Computed values

* bare Ru(0001) surface, reaction HfCl4 → HfCl3* + Cl* at a full inhibitor layer of 1-octanethiol (bound by OctSH → C8H17S* + ½ H2; 5.7 per nm²), less one molecule per cell,, 1.57 nm² cell: optB88-vdW//r2SCAN+rVV10 (remark: not checked against measurements; the reference layer relaxed to a lower form; the top may be a constrained point on the way into the layer) E_TS − E(separated reactants) 0.93 eV, E_TS(inhibited) − E_TS(uninhibited), each at its best site 3.18 eV
* a-HfO2 (6.7 OH/nm²), reaction O-H* + HfCp(OMe)3 → O-Hf(C5H5)(OMe)2* + MeOH (HfCp(OMe)3 = (cyclopentadienyl)trimethoxohafnium) at a full inhibitor layer of acetic acid (bound by AcOH + OH* → C2H3O2* + H2O; 6.7 per nm²), less one molecule per cell,, 1.19 nm² cell: optB88-vdW//r2SCAN+rVV10 (remark: not checked against measurements; a spectator ligand has slipped on or left its metal; an unconfirmed saddle; one patch of a glass that a learned potential made; other bonds change too) E_TS − E(separated reactants) -0.28 eV, ΔE‡ (from the adsorbed state) 0.70 eV, E_TS(inhibited) − E_TS(uninhibited), each at its best site 1.58 eV
* bare Cu(110) surface, reaction Ru(EtCp)2 → Ru(EtCp)* + EtCp* (Ru(EtCp)2 = bis(ethylcyclopentadienyl)ruthenium), 1.08 nm² cell: r2SCAN+rVV10 (remark: this method missed its lab check on barriers; the saddle covers only part of the step) E_TS − E(separated reactants) -0.29 eV
* bare TiN(100), reaction [C6H5O]* + Ru(tmm)(CO)3 → [C6H5O]Ru(tmm)(CO)2* + CO (Ru(tmm)(CO)3 = tricarbonyl(trimethylenemethane)ruthenium) at a full inhibitor layer of phenol (bound by phenol → C6H5O* + ½ H2; 5.6 per nm²), 1.78 nm² cell: optB88-vdW//r2SCAN+rVV10 (remark: not checked against measurements; from a constrained structure, not a true saddle; other bonds change too) E_TS − E(separated reactants) 11.33 eV, ΔE‡ (from the adsorbed state) 11.87 eV